Simulation summary

Compound & Space group & System & Method & Remark & Result \\
\hline
ZrPbCa₂O₆ & P2₁/c, #14 & - & r²SCAN & - & cell volume per atom 13.2 Å3/atom \\
wurtzite MgSe & P63mc & - & HSE06+D3 & - & cell volume per atom 25.2 Å3/atom \\
RuZn₅Mg₁₀F₃₂ & Pmmm, #47 & - & r²SCAN & - & cell volume per atom 11.2 Å3/atom \\
Ir₂FrB₂ & I4/mmm, #139 & - & r2SCAN+rVV10 & - & shear modulus 40 GPa; E-modulus 102 GPa \\
Sn₃Ge₂₀ & Pm3̄n, #223 & - & r2SCAN+rVV10 & - & cell volume per atom 27.4 Å3/atom \\
Mg₄Sc₄La₆SrBaGe₈H₆ & P4mm, #99 & - & r²SCAN & - & bulk elastic modulus 57 GPa \\
Sn₃Al₂Cd₃As₈ & I4̄3m, #217 & - & HSE & - & calculated minimum direct energy gap 0.42 eV \\
Be3AlN3 & R3m & - & r²SCAN & - & cell volume per atom 7.2 Å3/atom \\
Sc₂CsSbTe₂ & P3̄m1, #164 & - & r²SCAN & - & magnetization M 0.00 μB/atom \\
TaSeCl & F4̄3m, #216 & - & vdW-DF-cx & - & ΔHf -1.00 eV per atom \\
Cu₃La₃Sb₄ & I4̄3d, #220 & elements: metals & r²SCAN & - & ΔE for the lowest-energy site swap of two unlike atoms 5.24 eV \\
SnZrCs₂Te₄ & Pbcm, #57 & (100) facet & the study of adsorption in HSE06 (starting from r2SCAN+rVV10's structures) & - & adsorption energy E_ads of CO calculated with the HSE06 hybrid functional -0.10 eV \\
Y₃N₂ & R3̄m, #166 & - & r2SCAN+rVV10 & - & ΔHf -1.60 eV per atom \\
Al₂TlKAs₄S₁₀ & P1, #1 & (23̄2) facet & r²SCAN & perhaps lowered by a distortion & surface energy σ 0.28 J m-2 \\
Rb₂Ga₂O₇B₂ & P2₁/c, #14 & - & r²SCAN & - & magnetization M 0.00 μB/atom \\
Ba₆Mn₅V₂O₄₂P₁₁ & P1, #1 & - & r2SCAN+U & the magnetic order is undecided & magnetization M 0.03 μB/atom \\
K15Sc7Ir8O30 & C2/m & - & HSE & - & ΔHf -1.88 eV per atom \\
Al₄SbAs₃ & P4̄3m, #215 & - & r2SCANh & - & calculated Eg 1.53 eV \\
TiGa₂Li₂GeO₈ & P222₁, #17 & - & r²SCAN & - & shear modulus 80 GPa; E-modulus 202 GPa \\
Al₂GaSb₃ & Imm2, #44 & - & r2SCAN+rVV10 & - & bulk elastic modulus 57 GPa \\
Zn₂Y₁₁SrS₁₀ & P4/nmm, #129 & - & r²SCAN & - & calculated Eg 0.00 eV \\
Mg₁₅Te₄Se₁₁ & P3̄m1, #164 & - & r²SCAN & - & calculated Eg 0.80 eV \\
BaSiS3 & Pnma & - & r²SCAN & - & bulk elastic modulus 40 GPa \\
Mo3O8(NO3)2 & Imm2 & - & rev-vdW-DF2 & - & magnetization M 0.00 μB/atom \\